Si: silicon with 2 Pt and 2 H added, structure 35f21c by PBEsol -> energy relative to the starting structure 0.17 eV